Calculated properties

r2SCAN-D4//ωB97X-D3(BJ) run on gas-phase ligand-exchange reaction InF3 + SnCl4 → InClF2 + SnCl3F (remark: not checked against measurements) finished: ΔH_r(T = 298 K) = -31.5 kJ/mol
ωB97M-V/SMD//B3LYP-D4 with no outer waters run on [Cr(C3H3O4)(H2O)4]²⁺ in aqueous solution, octahedral, quartet, ligand bound by 2 carboxyl O, protonated at carboxyl O; ligand, in any protonation state: malonate finished: smallest Wiberg bond index for carboxy O atoms bound to Cr = 0.38, greatest Wiberg BO of any Cr–O(carboxy) bond = 0.52, lowest Wiberg index between chromium and an aqua ligand = 0.31, max. WBI(Cr–OH2) = 0.35
DD-RSH-CAM run on ordered Mg0.125Zn0.875Se (space group F-43m, cubic), antimony-on-selenium substitution (Sb(Se)), an ordered alloy, on the 16e site with 4 Zn neighbours at a mean 2.47 Å (remark: this method missed its lab check) finished: (0/1+) level relative to the valence band maximum = 0.74 eV, (0/1+) level's depth below the conduction band minimum = 2.46 eV, (1-/0) level relative to the valence band maximum = 1.47 eV, (1-/0) level's depth below the conduction band minimum = 1.73 eV
transition-state theory on r2SCAN+rVV10 run on adsorbed Au monomer on compressively strained Cu(110) (3%, biaxial) (remark: not checked against measurements; the prefactor is assumed, and may be tenfold off) finished: single-path rate of place exchange between adatom and surface atom at 25 °C = 1.2e+08 s⁻¹, single-path rate of place exchange between adatom and surface atom at 100 °C = 8.1e+08 s⁻¹, single-path rate of place exchange between adatom and surface atom at 250 °C = 7.1e+09 s⁻¹, single-path rate of place exchange between adatom and surface atom at 400 °C = 2.4e+10 s⁻¹
rev-vdW-DF2 run on CH3CH2CH2CH2* → CH3CH2CH2CH* + H* step on a η2-CuAl(001) slab with Al/Cu termination, Miller indices referred to axes b < c < a (remark: the barrier may be too low, as DFT didn't follow the whole path) finished: d(C–H) at the transition state for the bond being cleaved = 1.92 Å, ν_imag of the transition state (magnitude, slab frozen) = 563 cm⁻¹, Bader charge on the adsorbate in the transition state (net) = -1.15 e, zero-point vibrational energy correction to the forward reaction barrier = -0.15 eV
r2SCAN on HSE06 geometries run on BN (space group F-43m), Be on B's site next to Be on B's site, charge -1, spin 1/2, about C2v symmetry, nucleus: N with 3 B at 1.53 to 1.55 Å and 1 Be at 1.68 Å, 2.6 Å from the atom with the most spin, mean of 2 alike finished: ¹⁴N quadrupole coupling constant e²qQ/h = -1.25 MHz, net unpaired spin inside the atomic Voronoi polyhedron = 0.102 electrons
PBEsol on HSE06 geometries run on 4H-SiC (space group P6_3mc, hexagonal), scandium-on-silicon substitution next to an oxygen-on-carbon substitution (Sc(Si)–O(C)), 4H polytype, charge 0, spin 1/2, on the hexagonal site of C and the quasi-cubic site of Si, about C1 symmetry, nucleus: Sc with 1 O at 2.05 Å and 3 C at 2.11 to 2.15 Å, part of the defect, 3.05 Å from the atom with the most spin (remark: not checked against measurements) finished: e²qQ/h of ⁴⁵Sc = 14.0 MHz
HSE06 hybrid DFT run on MgZnO2 (space group Pmc21), interstitial Cu, an ordered alloy (remark: a lower state may be missing; this method missed its lab check on levels) finished: zero-phonon line (ZPL) for electron capture at q = +2 = 2.87 eV, reorganization energy for electron capture by the q = +2 defect = 1.61 eV, PL band maximum ħω_max for radiative capture of a CBM electron in charge state +2 = 1.26 eV, emission linewidth at room temperature for electron capture by the +2 charge state = 0.78 eV
rev-vdW-DF2 run on Ir(MeCp)(cod) adsorbed on Ir(111) precovered with 7.4 O per nm², 1.61 nm² cell, cod: 1,5-cyclooctadiene (remark: this method missed its lab check on clean surfaces; includes a transfer of charge that depends on the cell, and is probably overstated) finished: adsorption energy ΔE_ads (exothermic negative) = -1.27 eV
r2SCAN+rVV10 with PBEsol's Born charges and ε∞ run on (Ba, Hf) co-substituted perovskite SrTiO3 (6 Ba on Sr sites and 6 Hf on Ti sites per 8 formula units), one quasi-random cell, stress-free, space group Cm, pseudocubic axes a ≤ b ≤ c, single domain at 0 K and fixed strain (remark: not checked against measurements; the cell is polar, so this may be a frozen ferroelectric's response; omits the quantum motion that keeps real SrTiO3 non-polar) finished: dielectric constant along b between fields of ±1 MV/cm = 56.8, P_ind along b (E = 1 MV/cm, stiffer sense) = 4.67 μC cm⁻², b-axis energy storage density (ESD) at 1 MV/cm in the stiffer sense = 2.28 J/cm³, induced polarization along b at 1 MV/cm for the field polarity with the larger response = 5.20 μC cm⁻², energy storage density at 1 MV/cm along b, in the softer direction = 2.60 J/cm³
r2SCAN meta-GGA run on amorphous In-Ga-Zn oxide (In:Ga:Zn = 2:3:1), Ga atom (bonded to 4 O; 3.49 Å from the defect) at an O vacancy (charge 0; the missing O was bonded to 1 In and 2 Ga; nearest metals Ga at 1.7 Å, Ga at 1.8 Å, In at 2.6 Å, In at 3.2 Å and Zn at 3.5 Å) (remark: such values missed their lab check; a learned potential made the glass) finished: C_Q(⁷¹Ga) = 27.1 MHz, quadrupole asymmetry parameter η = 0.62
RPBE-D3//r2SCAN+rVV10 run on SiH2(NHtBu)2 adsorbed on Si(110), with one H on each top Si atom, coverage 0.60 per nm², intact (remark: not checked against measurements) finished: adsorbate binding energy E_b (more negative = stronger binding) = -0.50 eV